DFT results

r2SCAN+rVV10 gives Pca2₁ HfO<sub>2</sub> with 6.25% Nb on cation sites and 3.12% N on anion sites (stress-free, one quasi-random Hf30Nb2O62N2 cell, uniform polarization reversal with the polar and spacer layers swapping roles) (remark: this method missed its lab check; real films switch at far lower fields) an intrinsic switching field from the maximum slope of the energy path, forward of 14.3 MV/cm and an intrinsic coercive field from max. dE/dP along the path, backward switching of 15.0 MV/cm. PBEsol predicts that polar orthorhombic (Pca21) HfO<sub>2</sub> with Sc on 6.25% of the cation sites and compensating vacancies on 1.56% of the O sites ((001) film at -3% biaxial strain, one quasi-random Hf30Sc2O63 cell, uniform polarization reversal with the polar and spacer layers swapping roles) (remark: the same calculation in r2SCAN+rVV10 missed its lab check; real films switch at far lower fields) has an intrinsic switching field from the maximum slope of the energy path, forward of 15.1 MV/cm and an intrinsic coercive field from max. dE/dP along the path, backward switching of 14.1 MV/cm. PBEsol predicts that wz-AlN with a cation-site Y concentration of 16.7% ((0001) film at +1% biaxial strain, one quasi-random Al40Y8N48 cell, uniform polarization reversal through the layered hexagonal structure) (remark: the same calculation in r2SCAN+rVV10 missed its lab check; real films switch at far lower fields) has an intrinsic switching field from the maximum slope of the energy path, forward of 26.0 MV/cm and an intrinsic coercive field from max. dE/dP along the path, backward switching of 25.8 MV/cm. PBEsol gives ZrO<sub>2</sub>:Ge in the polar orthorhombic phase at 6.25% cation substitution, the dopants filling adjacent (010) cation planes in turn (stress-free, Zr30Ge2O64 cell, uniform polarization reversal through the tetragonal structure) (remark: the same calculation in r2SCAN+rVV10 missed its lab check; real films switch at far lower fields) an intrinsic switching field from the maximum slope of the energy path, forward of 10.0 MV/cm and an intrinsic coercive field from max. dE/dP along the path, backward switching of 10.0 MV/cm. LDA predicts that wz-AlN with a cation-site Dy concentration of 4.17% (stress-free, one quasi-random Al46Dy2N48 cell, uniform polarization reversal through the layered hexagonal structure) (remark: the same calculation in r2SCAN+rVV10 missed its lab check; real films switch at far lower fields) has an intrinsic switching field from the maximum slope of the energy path, forward of 26.9 MV/cm and an intrinsic coercive field from max. dE/dP along the path, backward switching of 27.0 MV/cm. LDA predicts that polar orthorhombic (Pca21) ZrO<sub>2</sub> with Gd on 6.25% of the cation sites and compensating vacancies on 1.56% of the O sites ((111) film at +2% biaxial strain, one quasi-random Zr30Gd2O63 cell, uniform polarization reversal with the polar and spacer layers swapping roles) (remark: the same calculation in r2SCAN+rVV10 missed its lab check; real films switch at far lower fields) has an intrinsic switching field from the maximum slope of the energy path, forward of 4.7 MV/cm and an intrinsic coercive field from max. dE/dP along the path, backward switching of 4.0 MV/cm. PBEsol predicts that wurtzite ZnO (stress-free, uniform polarization reversal through the layered hexagonal structure) (remark: the same calculation in r2SCAN+rVV10 missed its lab check; real films switch at far lower fields) has an intrinsic switching field from the maximum slope of the energy path, forward of 19.4 MV/cm and an intrinsic coercive field from max. dE/dP along the path, backward switching of 20.2 MV/cm. LDA predicts that wz-GaN with Si and compensating vacancies on 12.5% and 4.17% of the cation lattice sites, respectively (stress-free, one quasi-random Ga40Si6N48 cell, uniform polarization reversal through the layered hexagonal structure) (remark: the same calculation in r2SCAN+rVV10 missed its lab check; real films switch at far lower fields) has an intrinsic switching field from the maximum slope of the energy path, forward of 39.7 MV/cm and an intrinsic coercive field from max. dE/dP along the path, backward switching of 38.2 MV/cm. r2SCAN predicts that polar orthorhombic (Pca21) Hf0.5Zr0.5O2 with Ti on 6.25% of the cation sites ((111) film at 0% biaxial strain, one quasi-random Hf15Zr15Ti2O64 cell, uniform polarization reversal with the polar and spacer layers swapping roles) (remark: the same calculation in r2SCAN+rVV10 missed its lab check; another path to the same state is lower; real films switch at far lower fields) has an intrinsic switching field from the maximum slope of the energy path, forward of 8.7 MV/cm and an intrinsic coercive field from max. dE/dP along the path, backward switching of 8.7 MV/cm. r2SCAN gives polar o-HfO<sub>2</sub> co-doped on the cation sublattice with Y (12.5%) and Ta (12.5%) (stress-free, one quasi-random Hf24Y4Ta4O64 cell, uniform polarization reversal through the tetragonal structure) (remark: the same calculation in r2SCAN+rVV10 missed its lab check; real films switch at far lower fields) an intrinsic switching field from the maximum slope of the energy path, forward of 11.2 MV/cm and an intrinsic coercive field from max. dE/dP along the path, backward switching of 13.0 MV/cm. LDA predicts that polar orthorhombic (Pca21) HfO2 with La on 6.25% of the cation sites, Sc on 6.25% of the cation sites and compensating vacancies on 3.12% of the O sites (stress-free, one quasi-random Hf28La2Sc2O62 cell, uniform polarization reversal with oxygen crossing the cation planes, through Pbcm) (remark: the same calculation in r2SCAN+rVV10 missed its lab check; real films switch at far lower fields) has an intrinsic switching field from the maximum slope of the energy path, forward of 19.4 MV/cm and an intrinsic coercive field from max. dE/dP along the path, backward switching of 19.1 MV/cm. r2SCAN+rVV10 gives polar orthorhombic (Pca21) HfO<sub>2</sub> with Mg on 3.12% of the cation sites and compensating vacancies on 1.56% of the O sites ((001) film at -3% biaxial strain, one quasi-random Hf31MgO63 cell, uniform polarization reversal through the tetragonal structure) (remark: this method missed its lab check; real films switch at far lower fields) an intrinsic switching field from the maximum slope of the energy path, forward of 17.6 MV/cm and an intrinsic coercive field from max. dE/dP along the path, backward switching of 15.7 MV/cm. r2SCAN+rVV10 gives polar orthorhombic (Pca21) HfO2 with uncompensated vacancies on 1.56% of the O sites ((001) film at +2% biaxial strain, Hf32O63 cell, uniform polarization reversal with the polar and spacer layers swapping roles) (remark: this method missed its lab check; the path passes a structure below both polar states; real films switch at far lower fields) an intrinsic switching field from the maximum slope of the energy path, forward of 35.7 MV/cm and an intrinsic coercive field from max. dE/dP along the path, backward switching of 28.8 MV/cm. r2SCAN+rVV10 predicts that polar o-phase (Pca21) Hf<sub>0.25</sub>Zr<sub>0.75</sub>O<sub>2</sub> containing uncompensated O vacancies at a site concentration of 1.56% (stress-free, one quasi-random Zr24Hf8O63 cell, uniform polarization reversal with the polar and spacer layers swapping roles) (remark: this method missed its lab check; real films switch at far lower fields) has an intrinsic switching field from the maximum slope of the energy path, forward of 12.6 MV/cm and an intrinsic coercive field from max. dE/dP along the path, backward switching of 10.4 MV/cm. LDA predicts that polar o-ZrO<sub>2</sub> co-doped on the cation sublattice with In (3.12%) and Nb (3.12%) (stress-free, one quasi-random Zr30InNbO64 cell, uniform polarization reversal with oxygen crossing the cation planes, through Pbcm) (remark: the same calculation in r2SCAN+rVV10 missed its lab check; real films switch at far lower fields) has an intrinsic switching field from the maximum slope of the energy path, forward of 14.2 MV/cm and an intrinsic coercive field from max. dE/dP along the path, backward switching of 14.2 MV/cm. PBEsol predicts that wz-Al<sub>0.75</sub>Sc<sub>0.25</sub>N with a cation-site Ga concentration of 16.7% ((0001) film at -3% biaxial strain, one quasi-random Al28Sc12Ga8N48 cell, uniform polarization reversal through the layered hexagonal structure) (remark: the same calculation in r2SCAN+rVV10 missed its lab check; real films switch at far lower fields) has an intrinsic switching field from the maximum slope of the energy path, forward of 39.7 MV/cm and an intrinsic coercive field from max. dE/dP along the path, backward switching of 40.1 MV/cm.